r²SCAN+rVV10 run on a free-standing (110) film of 6 cation layers cut from rutile (P42/mnm) TiO2, 2×1 cell, bare, doped with 2 In for Ti and 1 O vacancy per 38 Å² cell, dopants in the middle layers (remark: not checked against measurements) finished: mean In ECoN = 5.6, average In bond length = 2.130 angstrom, average Bader charge of In = 2.00 e, minimum In–In separation = 4.34 angstrom, separation of the closest In–V_O pair = 3.42 angstrom, mean bond-vector change far from the dopant atoms = 0.03 angstrom